First-principles data

In the lab, CdSe (hexagonal, P63mc) shows an electron affinity of 4.95 eV. The (10-10) surface of wurtzite CdSe (space group P63mc) (11.2 Å film) was studied in PBEsol, where its electron affinity equals 4.56 eV.
The (11-20) surface of BrKO3 (space group #160) (d_slab = 17.8 Å) was studied in PBEsol, where its electron affinity equals 2.60 eV.
A sheet of MoSeTe (space group P63mc) (3 layers) was studied in HSE06@PBE (remark: doubtful), where its electron affinity equals 4.97 eV.
Within r²SCAN+D3(BJ), a 2D sheet of Ga4In2S3Se3 (space group #8) (thickness of 2 layers) (remark: doubtful) is found to have an electron affinity of 4.14 eV.
A sheet of NiPS3 (space group C2/m) (1 layer) was studied in r²SCAN+rVV10 (remark: not the ground state), where its electron affinity equals 4.88 eV.
The (11-20) surface of AlAs4Ga2In (space group #160) (d_slab = 10.3 Å) was studied in PBE, where its electron affinity equals 4.13 eV.
Within PBE, the (11-20) surface of As4CdIn4S (space group #160) (d_slab = 6.5 Å) is found to have an electron affinity of 4.28 eV.
A 2D sheet of Cu2S2Se2W (space group #42) (1 ML) was studied in PBE (remark: doubtful), where its electron affinity equals 3.71 eV.
A (110) slab of mercury(II) selenide (HgSe) (~9 Å thick, outermost Se replaced by Te) was studied in r2SCAN, where its electron affinity equals 4.25 eV.
Within PBEsol0, the (11-20) surface of lithium gallium ditelluride (LiGaTe2) (space group #160) (d_slab = 19.8 Å) is found to have an electron affinity of 4.42 eV.
Neutral S on the Zr site (S_Zr) in a sheet of zirconium disulphide (ZrS2) (calculated in a cell of 36 atoms) was studied in HSE06 (remark: doubtful), where its electron affinity equals 4.82 eV.
Within r2SCAN, the (1 0 0) surface of Al2N5Sc3 (space group #12) (d_slab = 3.5 Å) is found to have an electron affinity of 3.73 eV.
As measured, BaSe (cubic, Fm-3m) has an electron affinity of 0.95 eV (298 K). The (0 0 1) surface of rocksalt barium monoselenide (space group #225) (d_slab = 16.4 Å) was studied in PBEsol, where its electron affinity equals 2.54 eV.
Within PBEsol, the (11-20) surface of InGa2As3 (space group P3m1) (4.1 Å film) is found to have an electron affinity of 3.69 eV.
The (001) surface of MgTa2O6 (space group P42/mnm) (4.6 Å film) was studied in HSE06@PBE, where its electron affinity equals 5.18 eV.
Experimentally, ZnSnP2 (chalcopyrite, I-42d) has an electron affinity of 4.25 eV. The (110) surface of chalcopyrite ZnSnP2 (space group I-42d) (4.0 Å film) was studied in vdW-DF-cx, where its electron affinity equals 4.18 eV.